Simulation summary

Crystal, System, Method, Remark, CBM depth below vacuum [eV]
CoBr2, "sheet, on the lattice of CoCl2", HSE06 hybrid DFT, doubtful: this k-mesh is coarse for a metal, 3.90
In₃Al₂GaSe₄Te₂, "sheet, uniaxial ε = +0.75% along the shortest lattice translation", PBE0@PBE, -, 3.40
PtSe₂, sheet, HSE03, -, 4.27
CdF2, "sheet, +1.6% uniaxial strain along a shortest lattice vector", HSEsol, -, 4.56
ordered W₀.₅Mo₀.₅Se₀.₅STe₀.₅, "sheet, uniaxial ε = -0.8% along the shortest lattice translation", DFT (PBEsol), doubtful, 4.50
AgBP₂S₆, "sheet, +0.75% equibiaxial in-plane strain", PBEsol+D3, doubtful: it relaxed to a cell whose proportions differ from the given one's by over 8%, 4.31
ordered BiAsSe₀.₅TeS₁.₅, "sheet, constrained to the Bi₂Sb₂SeTe₂S₃ lattice", PBE+D4, -, 4.99
Ga2SeS, "sheet, +1% biaxial strain in its plane", r2SCAN meta-GGA, doubtful, 3.65
ordered Hf₀.₅Ti₀.₅SSe, "sheet, +1.6% equibiaxial in-plane strain", r2SCAN meta-GGA, -, 5.52
Bi2Te2Se, sheet, HSE06@PBE, doubtful, 4.71
MnPS3, "sheet, on the lattice of MnPSe3", rSCAN, -, 4.99
HgSnS2, sheet, PBE+SOC, doubtful, 4.95
LiO₄I, sheet, DFT-LDA, -, 6.52
CaH₄ZnO₄, "sheet, +0.5% equibiaxial in-plane strain", WC, -, 1.45
InSbSTe2, sheet, HSE06@PBE, doubtful, 5.19
W₂MoS₆, sheet, HSEsol, -, 3.81
MoO₂Br₂, "sheet, -0.5% equibiaxial in-plane strain", DFT (PBE), -, 5.59
GeO₂, sheet, DFT (PBE), -, 5.39
Sn2S3Se, "sheet, +3% biaxial strain in its plane", rSCAN, doubtful, 5.33
ordered GeS₀.₅Se₀.₅, sheet, DFT-LDA, -, 3.55
GeSe, "sheet, +1.6% equibiaxial in-plane strain", DFT (PBEsol), -, 3.55
ordered PbS₀.₅Se₀.₅, "sheet, -2% in-plane uniaxial strain perpendicular to the shortest lattice vector", DFT (PBE), doubtful, 3.06
GaS, sheet, r2SCAN meta-GGA, -, 3.70
CdZnF4, "sheet, +3.6% uniaxial strain along a shortest lattice vector", PBE+SOC, -, 4.65